Calculated properties

rhombohedral double perovskite Ba2BiTaO6 by CHGNet 0.3.0 (machine-learned potential) → V/N 16.3 A^3/atom
trigonal AuCo5Sn6 in P-3m1, No. 164 by GGA-PBEsol → net magnetization 0.21 Bohr magnetons per atom
trigonal Mg3Cd2ZnTe6 in P3m1, No. 156 by r²SCAN → Debye temperature ΘD from the average sound velocity 183.1 K
tetragonal NaMnAsO4 in I-4, No. 82 by MVS → net magnetization 0.71 Bohr magnetons per atom
hexagonal Ba5Ga5Sn in P-6m2, No. 187, (0001) in-plane biaxial strain of +2.4% by GGA-PBEsol → theoretical energy gap 0.00 eV
tetragonal Co2Ag in I4/mmm, No. 139 by HSE (remark: doubtful: it includes the strain energy of another functional's geometry) → formation energy 0.23 eV per atom
rhombohedral KReBr6 in R-3, No. 148 by OFR2 → net magnetization 0.25 Bohr magnetons per atom
C12H12Br12 in P-1 by r2SCAN+rVV10 → mass density 3.130 g/cm^3, nearest-neighbor distance averaged over all atoms 1.436 Å, unit-cell edge length a 7.317 Å, unit cell dimension b 8.342 Å, cell parameter along the c axis 10.57 Å, mean first-shell distance at the Br site 1.971 Å
tetragonal Zr2Pd2Sn in P4/mbm, No. 127 by r²SCAN → formation energy -0.74 eV per atom
zircon GdVO4, ε_[001] = -1.6%, uniaxial by r²SCAN → largest single-site spin moment (m_max) 6.751 μ_B, energy difference ΔE with respect to the unstrained lattice 3.146 meV per atom, uniaxial stress (tension positive) -4.429 GPa
GeSi4C4Sn in I-4 by r2SCAN+D3(BJ) (remark: doubtful) → hole effective mass mh* harmonically averaged over directions 0.710 m_0
MoFeIr2 in Pmmm by PBEsol+SOC (remark: not the ground state) → density of states within about 0.2 eV of the Fermi energy 0.813 states/eV per atom, largest single-site spin moment (m_max) 2.456 μ_B, maximum absolute m_orb over all atomic sites 0.084 μ_B
tetragonal Rb2CdPbTe4 in P42/mcm, No. 132 by HSE (remark: doubtful: it includes the strain energy of another functional's geometry) → energy difference ΔE with respect to the I-42m ordered configuration 69.01 meV per atom
VTi3S4Te4 in P3m1 by GGA-PBEsol (remark: doubtful: it includes the strain energy of another functional's geometry) → formation energy -0.93 eV per atom
C4Te6 in P21/c by r2SCAN+D3(BJ) → lowest Γ-point phonon frequency excluding acoustic modes (imaginary reported as negative) 29.33 cm-1
Sn4Si7C in P3m1 by HSE → theoretical energy gap 0.00 eV
tetragonal Mg4Pd3In in P4/mmm, No. 123, ε_[001] = +2.4%, uniaxial by WC → density of states within about 0.2 eV of the Fermi energy 0.329 states/eV per atom
orthorhombic La2Cu2AlInGa4 in Pmm2, No. 25, (100) in-plane biaxial strain of -1.5% by mBEEF → density of states within about 0.2 eV of the Fermi energy 0.273 states/eV per atom, energy difference ΔE with respect to the unstrained lattice 3.909 meV per atom, mean in-plane stress σ∥ (positive = tensile) -2.515 GPa
orthorhombic Ga4Al3Sb2As5 in Imm2, No. 44 by r²SCAN → V/N 24.5 A^3/atom
monoclinic Mg2CrTaN4 in P2/m, No. 10 by revM11 → net magnetization 0.00 Bohr magnetons per atom
rhombohedral AlB3As4 in R3m, No. 160, ε_[1-100] = +1%, uniaxial by GFN1-xTB (tight binding) → V/N 15.1 A^3/atom
rhombohedral Ga4Al3PAs6 in R3m, No. 160, in the In4Al3PAs6 lattice by r²SCAN → nearest-neighbor distance averaged over all atoms 2.540 Å, mean distance d_avg of the 4 nearest atoms from the Ga site 2.555 Å
orthorhombic InAl3As4 in Pmm2, No. 25 by DFT-LDA → theoretical energy gap 1.02 eV
rhombohedral MgBe2Zn2S5 in R3m, No. 160, (10-10) in-plane biaxial strain of -3% by r²SCAN → conduction-band effective mass 0.43 m_0
tetragonal CaNi2As2 in P4/nmm, No. 129, (001) in-plane biaxial strain of -1.5% by GGA-PBEsol → V/N 15.7 A^3/atom
rhombohedral SbGaF6 in R-3, No. 148 by r²SCAN → mass density 4.506 g/cm^3, unit-cell edge length a 5.215 Å, cell parameter along the c axis 14.34 Å, mean distance d_avg of the 6 nearest atoms from the Sb site 2.199 Å
monoclinic InSbSe2 in C2/c, No. 15 by MACE-MPA-0 (machine-learned potential) (remark: without LO-TO splitting) → ω_max(Γ) 175 cm-1
TaCoSi in P-42m by LDA (VWN) → density of states within about 0.4 eV of the Fermi energy 0.439 states/eV per atom
SiP2O7 in P63/m, +2% biaxial strain in the (0001) plane, other dimensions held by GGA-PBEsol (remark: doubtful) → hole effective mass mh* harmonically averaged over directions 1.816 m_0
hexagonal Sc4GaC2Pb in P-6m2, No. 187 by HSE → density of states within about 0.2 eV of the Fermi energy 0.150 states/eV per atom, Hill shear modulus 67.68 GPa, VRH Young's modulus 164.4 GPa, elastic stiffness constant C11 202.1 GPa, elastic stiffness constant C12 66.04 GPa, elastic stiffness constant C13 29.54 GPa
tetragonal AgAl3In2Se8 in P-4, No. 81 by GGA-PBEsol → theoretical smallest direct gap 0.889 eV
tetragonal CaC2 in I4/mmm, No. 139, (001) in-plane biaxial strain of +4.5% by GW (G0W0@LDA) → theoretical energy gap 3.57 eV